Simulation summary

Within r2SCAN, the (101) surface of YbNi2B2C [I4/mmm] (terminated by a half-occupied layer of Yb, with Ni beneath) is found to have a vacuum work function of 2.65 eV. Within r²SCAN with HSE06 band edges, a vacancy on the arsenic sublattice in ordered Ga0.875Al0.125As [F-43m] (16e Wyckoff site, (x, y, z) = (0.88, 0.88, 0.88)) (remark: further charges may be stable) is found to have a transition level (3+/+) above Ev of 0.04 eV, a transition level (3+/+) below Ec of 1.43 eV, a transition level (+/-) above Ev of 0.76 eV, a transition level (+/-) below Ec of 0.70 eV, a transition level (-/3-) above Ev of 1.17 eV and a transition level (-/3-) below Ec of 0.29 eV. A hydrogen interstitial defect in Y4Ga2O9 [P21/c] was studied in HSE06, where its transition level (+/-) above Ev equals 3.60 eV and its transition level (+/-) below Ec equals 1.73 eV. Within HSE06, the (100) surface of delta-Gd2Si2O7 [Pnma] (terminated by 2 O, with Si beneath, from the bulk band edges) is found to have a VBM depth below vacuum of 8.99 eV.